Calculated properties

Task: estimate the r²SCAN result for Al<sub>3</sub>Co (#136).
Answer: absorption of a small sphere in water (400 to 700 nm) 10 μm²/μm³ and absorption of a small sphere in water (700 to 1350 nm) 4.7 μm²/μm³